amorphous HfO2 with no terminating surface groups, reaction Ru(tmm)(CO)3 → Ru(tmm)(CO)2* + CO (Ru(tmm)(CO)3 = tricarbonyl(trimethylenemethane)ruthenium) at a full inhibitor layer of aniline (bound by aniline → C6H6N* + H*; 1.7 per nm²), less one molecule per cell,, supercell area 1.19 nm², p_gas = 10 Pa by transition-state theory on ωB97M-V//r2SCAN+rVV10 (remark: not checked against measurements; one patch of a glass that a learned potential made; the reference layer relaxed to a lower form; with estimated vibrations) => common logarithm of the net per-site reaction rate in s⁻¹ at 150 °C, competition from other reactions ignored -1.7, common logarithm of the net per-site reaction rate in s⁻¹ at 250 °C, competition from other reactions ignored -1.5, common logarithm of the net per-site reaction rate in s⁻¹ at 350 °C, competition from other reactions ignored -1.4
clean (0001) facet of Ru, reaction C2H5S* + H2 → C2H6S + H* at a full inhibitor layer of diethyl sulfide (bound by Et2S → C2H5S* + C2H5*; 2.5 per nm²), supercell area 1.57 nm², p_gas = 10 Pa by transition-state theory on rev-vdW-DF2//r2SCAN+rVV10 (remark: r2SCAN+rVV10 missed its lab check on layers' densities and losses; a bond of the adsorbed molecule is much longer than in the gas; the loss may only thin the layer; the reference surface relaxed to a lower form) => common logarithm of the net per-site reaction rate in s⁻¹ at 150 °C, competition from other reactions ignored -10.9, common logarithm of the net per-site reaction rate in s⁻¹ at 250 °C, competition from other reactions ignored -7.4, common logarithm of the net per-site reaction rate in s⁻¹ at 350 °C, competition from other reactions ignored -5.0, common logarithm of the net per-site reaction rate in s⁻¹ at 450 °C, competition from other reactions ignored -3.5
clean (110) facet of W, reaction C2H5S* → C2H5* + S* at a full inhibitor layer of diethyl disulfide (bound by Et2S2 → 2 C2H5S*; 2.7 per nm²), slab cell with a surface area of 1.48 nm² by transition-state theory on r2SCAN+rVV10 (remark: this method missed its lab check on layers' densities and losses; the loss may only thin the layer; the product can fall back, so it assumes a further step that takes 1 s; the products may lie far above their lowest places; with estimated vibrations) => common logarithm of the net per-site reaction rate in s⁻¹ at 150 °C, competition from other reactions ignored 10.1, common logarithm of the net per-site reaction rate in s⁻¹ at 250 °C, competition from other reactions ignored 8.2, common logarithm of the net per-site reaction rate in s⁻¹ at 350 °C, competition from other reactions ignored 6.9, common logarithm of the net per-site reaction rate in s⁻¹ at 450 °C, competition from other reactions ignored 5.9
α-cristobalite SiO2(101) with 4.9 Cl per nm², reaction RuCp2 → Ru(C5H5)* + C5H5* (opening one of the surface's Si-O bonds; RuCp2 = bis(cyclopentadienyl)ruthenium), 1.63 nm² cell, gas at 10 Pa by transition-state theory on rev-vdW-DF2//r2SCAN+rVV10 (remark: this method missed its lab check on sticking probabilities; other bonds change too; the product can fall back, so it assumes a further step that takes 1 s; with estimated vibrations) => common logarithm of the net per-site reaction rate in s⁻¹ at 150 °C, competition from other reactions ignored -76.8, common logarithm of the net per-site reaction rate in s⁻¹ at 250 °C, competition from other reactions ignored -64.5, common logarithm of the net per-site reaction rate in s⁻¹ at 350 °C, competition from other reactions ignored -56.1, common logarithm of the net per-site reaction rate in s⁻¹ at 450 °C, competition from other reactions ignored -50.0
clean (111) facet of Cu, reaction Ta(NtBu)(NMe2)3 → Ta(NtBu)(NMe2)2* + NMe2* (Ta(NtBu)(NMe2)3 = (tert-butylimido)tris(dimethylamido)tantalum) at a full inhibitor layer of butanethiol (bound by BuSH → C4H9S* + ½ H2; 6.1 per nm²), supercell area 1.48 nm², p_gas = 10 Pa by transition-state theory on optB88-vdW//r2SCAN+rVV10 (remark: not checked against measurements; a higher saddle may lie on the way; a product has no bond to the surface, and might desorb; a surface atom is drawn up, over an unknown barrier; from a constrained structure, not a true saddle; includes a rearrangement of the surface; the product can fall back, so it assumes a further step that takes 1 s; with estimated vibrations) => common logarithm of the net per-site reaction rate in s⁻¹ at 150 °C, competition from other reactions ignored -24.2, common logarithm of the net per-site reaction rate in s⁻¹ at 250 °C, competition from other reactions ignored -22.7, common logarithm of the net per-site reaction rate in s⁻¹ at 350 °C, competition from other reactions ignored -21.6
clean TiN(100), reaction ZrCp(NMe2)3 → Zr(NMe2)3* + C5H5* (ZrCp(NMe2)3 = (cyclopentadienyl)tris(dimethylamido)zirconium), supercell area 1.16 nm², p_gas = 10 Pa by transition-state theory on rev-vdW-DF2//r2SCAN+rVV10 (remark: this method missed its lab check on sticking probabilities; crowded by its periodic images; from a constrained structure, not a true saddle; the product can fall back, so it assumes a further step that takes 1 s; with estimated vibrations) => common logarithm of the net per-site reaction rate in s⁻¹ at 150 °C, competition from other reactions ignored -0.8, common logarithm of the net per-site reaction rate in s⁻¹ at 250 °C, competition from other reactions ignored -1.9, common logarithm of the net per-site reaction rate in s⁻¹ at 350 °C, competition from other reactions ignored -4.5, common logarithm of the net per-site reaction rate in s⁻¹ at 450 °C, competition from other reactions ignored -6.3